Calculations on Ag2GaAlS4 [I-4] with the Wannier-Mott model (on r²SCAN's masses and permittivity) (remark: by the Wannier-Mott model) yield a calculated electron–hole binding energy counted in the optical gap E_opt of 0.07 eV.

With the Wannier-Mott model (on r²SCAN's masses and permittivity), we obtain for MgCd3Te4 [#215] (remark: by the Wannier-Mott model) a calculated electron–hole binding energy counted in the optical gap E_opt of 0.03 eV.

Calculations on Lu6CdSnO12 [#146] with the Wannier-Mott model (on r²SCAN's masses and permittivity) (remark: by the Wannier-Mott model) yield a calculated electron–hole binding energy counted in the optical gap E_opt of 0.29 eV.